P63/mmc Re(10-10) on Pnma GdAlO3(110) by r2SCAN+rVV10 with HSE06 band edges (remark: this method failed a lab check: a barrier's change between two metals on one substrate; 4f levels left out) -> n-type SBH 2.95 eV, p-type SBH 3.88 eV
Ag(110) deposited on Cu2O(110), coincidence cell 2 by r2SCAN+rVV10 with HSE06 band edges (remark: this method failed a lab check: a barrier's change between two metals on one substrate) -> n-type SBH 0.993 eV, p-type SBH 0.959 eV
W(110)/LiTaO3(11−20) interface by r2SCAN+rVV10 with HSE06 band edges -> n-type SBH 1.27 eV
Ni(001)/LaScO3(100) interface by r2SCAN+rVV10 with HSE06 band edges -> n-type SBH 2.17 eV
IrO2(100) deposited on BaS3(100), coincidence cell 3 by r2SCAN+rVV10 with HSE06 band edges (remark: this method failed a lab check: a barrier's change between two metals on one substrate) -> n-type SBH 1.56 eV, p-type SBH 0.889 eV
CuTe(001) deposited on GaSb(110) by r2SCAN+rVV10 with HSE06 band edges (remark: this method failed a lab check: a barrier's change between two metals on one substrate) -> n-type SBH 0.802 eV, p-type SBH -0.188 eV
GaN with an a-Nb0.8Sc0.2O2.3 overlayer by r2SCAN with hybrid band edges (remark: a learned potential made the glass; this method failed a lab check: barrier for electrons) -> CBO (insulator relative to the semiconductor) 0.882 eV
YPt2(111) deposited on PbO(100) by r2SCAN+rVV10 with HSE06 band edges (remark: this method failed a lab check: a barrier's change between two metals on one substrate) -> n-type SBH 0.433 eV, p-type SBH 2.47 eV
AuSn4(010) deposited on monoclinic ZrO2(11-1) by r2SCAN+rVV10 with HSE06 band edges (remark: this method failed a lab check: a barrier's change between two metals on one substrate) -> n-type SBH 1.24 eV, p-type SBH 3.97 eV
Fm-3m Pt(100) on I-42m Ag2ZnSnS4(001) by r2SCAN+rVV10 with HSE06 band edges (remark: this method failed a lab check: a barrier's change between two metals on one substrate) -> n-type SBH 0.0908 eV, p-type SBH 1.23 eV
I41/amd Sn(101) on P-3m1 La2O3(0001) by r2SCAN+rVV10 with HSE06 band edges (remark: this method failed a lab check: a barrier's change between two metals on one substrate) -> n-type SBH 1.91 eV, p-type SBH 3.36 eV
Bi(0001)/AlF3(01−12) interface by r2SCAN+rVV10 with HSE06 band edges -> n-type SBH 2.11 eV
In(101)/Ti-ended CaTiO3(010) interface by r2SCAN+rVV10 with HSE06 band edges -> n-type SBH 0.308 eV
SrHg(110) deposited on BAs(110) by r2SCAN+rVV10 with HSE06 band edges (remark: this method failed a lab check: a barrier's change between two metals on one substrate) -> n-type SBH 1.43 eV, p-type SBH 0.321 eV
In/GaAs(110) by r2SCAN with HSE06 band edges (remark: this method failed a lab check: a barrier's change between two contacts on one III–V crystal; this method failed a lab check: a barrier's change between two nitrides or other such compounds on Si or Ge) -> n-type SBH 0.892 eV, p-type SBH 0.334 eV; vs lab value: In on GaAs: Schottky barrier for electrons 0.83 eV (300 K, n-type), Schottky barrier for holes 0.55 eV (single crystal, (110) face, in situ cleaved, p-type, UPS)
4H-SiC with an a-Sr0.9Zr0.1O1.1 overlayer by r2SCAN with hybrid band edges (remark: a learned potential made the glass; this method failed a lab check: barrier for electrons) -> CBO (insulator relative to the semiconductor) -0.527 eV
Gd3Si5/InAs(001) by r2SCAN with HSE06 band edges (remark: this method failed a lab check: a barrier's change between two contacts on one III–V crystal; this method failed a lab check: a barrier's change between two nitrides or other such compounds on Si or Ge; 4f levels left out) -> n-type SBH -0.703 eV, p-type SBH 0.952 eV
P63/mmc PdTe(10-10) on P21/c La2Si2O7(001) by r2SCAN+rVV10 with HSE06 band edges (remark: this method failed a lab check: a barrier's change between two metals on one substrate) -> n-type SBH 3.76 eV, p-type SBH 3.19 eV
Nb4AlC3(0001) deposited on Bi2Se3O10(110), coincidence cell 2 by r2SCAN+rVV10 with HSE06 band edges (remark: this method failed a lab check: a barrier's change between two metals on one substrate) -> n-type SBH 1.46 eV, p-type SBH 3.23 eV
NiAs(10-10) deposited on BiGaO3(100), coincidence cell 2 by r2SCAN+rVV10 with HSE06 band edges (remark: this method failed a lab check: a barrier's change between two metals on one substrate) -> n-type SBH 0.503 eV, p-type SBH 2.44 eV
TaSi2(10-10) deposited on SiO2(001) [I-42d] by r2SCAN+rVV10 with HSE06 band edges (remark: this method failed a lab check: a barrier's change between two metals on one substrate) -> n-type SBH 3.17 eV, p-type SBH 4.65 eV
TaC(100)/1L-SnS by r2SCAN+rVV10 with HSE06 band edges (remark: the sheet didn't stay whole; this method failed a lab check: a barrier's change between two contacts, against spectra) -> n-type SBH 0.520 eV, p-type SBH 1.62 eV
Sb(01-12)/1L-phosphorene by r2SCAN+rVV10 with HSE06 band edges (remark: this method failed a lab check: a barrier's change between two contacts, against spectra) -> n-type SBH 0.510 eV, p-type SBH 1.01 eV
Au(001)/YF3(010) interface by r2SCAN+rVV10 with HSE06 band edges -> n-type SBH 4.43 eV
Cr(110) on Ga2O3(100) (β-gallia structure) by r2SCAN+rVV10 with HSE06 band edges -> n-type SBH 0.133 eV
Fm-3m Ag(110) on F-43m GaAs(110) by r2SCAN+rVV10 with HSE06 band edges (remark: this method failed a lab check: a barrier's change between two metals on one substrate) -> n-type SBH 0.777 eV, p-type SBH 0.529 eV; vs lab value: Ag on GaAs: Schottky barrier for electrons 0.88 eV (single crystal, (110) face, n-type, clean surface, internal photoemission), Schottky barrier for holes 0.63 eV (thick diode, I-V)
Pm-3m LuPd(110) on Pm-3m TlBr(110) by r2SCAN+rVV10 with HSE06 band edges (remark: this method failed a lab check: a barrier's change between two metals on one substrate) -> n-type SBH -0.364 eV, p-type SBH 2.21 eV
ZrC(100) deposited on PbI2(0001) [4H polytype] by r2SCAN+rVV10 with HSE06 band edges (remark: this method failed a lab check: a barrier's change between two metals on one substrate) -> n-type SBH -0.322 eV, p-type SBH 2.52 eV
Zn(10-10)/1L-α-In2Se3 (tetrahedral In down) by r2SCAN+rVV10 with HSE06 band edges (remark: this method failed a lab check: a barrier's change between two contacts, against spectra) -> n-type SBH 0.226 eV, p-type SBH 1.31 eV
TaSb2(10-1) deposited on Ca4As2O(001) by r2SCAN+rVV10 with HSE06 band edges (remark: this method failed a lab check: a barrier's change between two metals on one substrate) -> n-type SBH 1.13 eV, p-type SBH 0.732 eV
P63/mmc Mg(0001) on Fm-3m Rb2Se(110), fit 3 by r2SCAN+rVV10 with HSE06 band edges (remark: this method failed a lab check: a barrier's change between two metals on one substrate) -> n-type SBH 0.302 eV, p-type SBH 2.33 eV
Zr3O(0001) deposited on ThOTe(001) by r2SCAN+rVV10 with HSE06 band edges (remark: this method failed a lab check: a barrier's change between two metals on one substrate) -> n-type SBH -0.264 eV, p-type SBH 0.806 eV